DFT results

a free-standing (111) film of 2 cation layers cut from polar orthorhombic (Pca21) ZrO2, polar axis c, bare by r2SCAN+rVV10 (remark: this method missed its lab check) => relaxation of the metal-layer spacing d_1,2 compared with the bulk crystal (first layer on the positive side of the polarization) -1.0 %
substrate-free HfO2 film with a thickness of 6 cation layers, cut parallel to the (001) plane of the polar Pca21 crystal, 1×2 slab, polar c axis, 1 added F⁻ at the positive face and as many F on O sites at the negative face per 52 Å² cell by r2SCAN+rVV10 (remark: not checked against measurements) => relaxation of the metal-layer spacing d_1,2 compared with the bulk crystal (first layer on the positive side of the polarization) -1.9 %, relaxation of the metal-layer spacing d_2,3 compared with the bulk crystal (first layer on the positive side of the polarization) 1.7 %, relaxation of the metal-layer spacing d_3,4 compared with the bulk crystal (first layer on the positive side of the polarization) 0.6 %, relaxation of the metal-layer spacing d_4,5 compared with the bulk crystal (first layer on the positive side of the polarization) 1.5 %, relaxation of the metal-layer spacing d_5,6 compared with the bulk crystal (first layer on the positive side of the polarization) 0.6 %
unsupported 8-cation-layer Hf0.5Zr0.5O2 (112) slab cleaved from the tetragonal P42/nmc phase, indexed with a = 3.6 Å, b = 3.6 Å, c = 5.2 Å, alternating Hf/Zr planes, +1.5% in-plane biaxial strain, unpassivated by r2SCAN+rVV10 (remark: this method missed its lab check; it may have no barrier to the lower form; only metastable) => relative change in interlayer spacing from the bulk value for cation layers 1 and 2 (layer 1 at the surface, mean of the two faces) -8.6 %, relative change in interlayer spacing from the bulk value for cation layers 2 and 3 (layer 1 at the surface, mean of the two faces) 2.8 %, relative change in interlayer spacing from the bulk value for cation layers 3 and 4 (layer 1 at the surface, mean of the two faces) -3.6 %, relative change in interlayer spacing from the bulk value for cation layers 4 and 5 (layer 1 at the surface, mean of the two faces) 5.4 %